Calculated properties

* α-cristobalite SiO₂(101) with a surface fluorine density of 4.9 nm⁻², etch step (*O)3SiF + COF2(g) → (*O)2SiF2 + *OCOF (COF2 breaking the Si-O back bond), 1.63 nm² slab model: rev-vdW-DF2//r2SCAN+rVV10 (remark: r2SCAN+rVV10 missed its lab check on barriers) activation barrier (from the adsorbed state) 1.79 eV, transition-state energy (relative to the separated reactants) 1.55 eV, reverse barrier 1.21 eV, overall barrier (largest rise from any state to a later one) 1.79 eV